Simulation summary

## MgHf$_4$InN$_2$ (P$\bar{6}$m2)
r²SCAN+SOC results
density of states N(E) averaged over approximately E$_F$ ± 0.2 eV: 0.398 states/eV per atom

## Y$_4$ScS$_4$ (I4/m), (101)-oriented surface, t$_{film}$ = 9.1 Å
PBEsol results
density of states N(E) averaged over approximately E$_F$ ± 0.2 eV: 0.741 states/eV per atom

## D022 VPt$_3$, (100)-oriented surface, t$_{film}$ = 7.7 Å
PBEsol results
density of states N(E) averaged over approximately E$_F$ ± 0.2 eV: 1.131 states/eV per atom
spin polarization near E$_F$: 10.12 %
max. atomic spin moment m$_s$: 0.852 μB

## BaCa (P4/nmm), (101)-oriented surface, t$_{film}$ = 8.3 Å
r²SCAN+SOC results
density of states N(E) averaged over approximately E$_F$ ± 0.2 eV: 1.534 states/eV per atom

## Rh2Cu2Zn3 (R-3m), (0001) surface, 18.1 Å film
r²SCAN+SOC results
density of states N(E) averaged over approximately E$_F$ ± 0.2 eV: 0.474 states/eV per atom

## Zn2Al3 (P-3m1), (10-10) surface, 9.7 Å film
rMS-RPBEl results
remark: doubtful
density of states N(E) averaged over approximately E$_F$ ± 0.2 eV: 0.356 states/eV per atom

## Sc$_3$RhCu$_2$ (P$\bar{3}$m1), (10$\bar{1}$0)-oriented surface, t$_{film}$ = 3.9 Å
HSE06 results
density of states N(E) averaged over approximately E$_F$ ± 0.2 eV: 0.601 states/eV per atom

## Ir$_2$Pt, (010)-cut slab, around 12 Å in thickness
vdW-DF-cx results
density of states N(E) averaged over approximately E$_F$ ± 0.2 eV: 1.103 states/eV per atom

## Zr$_5$In$_3$ (Fmmm)
HSE06 results
density of states N(E) averaged over approximately E$_F$ ± 0.2 eV: 0.768 states/eV per atom

## FeCo2Al3 (P4/mmm), (110) surface, 8.0 Å film
r²SCAN results
density of states N(E) averaged over approximately E$_F$ ± 0.2 eV: 0.393 states/eV per atom
spin polarization near E$_F$: -1.47 %
max. atomic spin moment m$_s$: 2.614 μB

## GaB$_2$As$_2$Sb (Imm2)
LDA results
density of states N(E) averaged over approximately E$_F$ ± 0.2 eV: 0.097 states/eV per atom

## RbCo2Se2 (I4/mmm), (101) surface, 7.4 Å film
r²SCAN results
density of states N(E) averaged over approximately E$_F$ ± 0.2 eV: 0.452 states/eV per atom
spin polarization near E$_F$: 20.95 %
max. atomic spin moment m$_s$: 1.744 μB

## BaPdSn$_3$, (100)-cut slab, thickness ≈ 10 Å, Ni substituted for the outermost Pd
LDA results
remark: doubtful
density of states N(E) averaged over approximately E$_F$ ± 0.2 eV: 0.547 states/eV per atom

## Ti2Ta2NbRu5 (P4/mmm)
PBEsol results
density of states N(E) averaged over approximately E$_F$ ± 0.2 eV: 0.577 states/eV per atom
Hill shear modulus: 97.93 GPa
polycrystalline Young's modulus (Hill): 259.0 GPa
elastic stiffness constant C$_{11}$: 429.2 GPa
elastic stiffness constant C$_{12}$: 140.3 GPa
elastic stiffness constant C$_{13}$: 165.6 GPa

## Sr$_2$Zn$_2$GeSn (P$\bar{6}$m2)
r²SCAN results
density of states N(E) averaged over approximately E$_F$ ± 0.2 eV: 0.231 states/eV per atom

## Nb$_2$Ru (P$\bar{3}$m1), (10$\bar{1}$0)-oriented surface, t$_{film}$ = 15.6 Å
r²SCAN results
density of states N(E) averaged over approximately E$_F$ ± 0.2 eV: 0.666 states/eV per atom